formula	symmetry	functional	remark	largest spin moment on one atom [μB]
Rb19BaCu4Sb8	Cm	r2SCAN	doubtful: the moment doesn't fit the electron count, so bands are partly filled on this k-mesh	0.045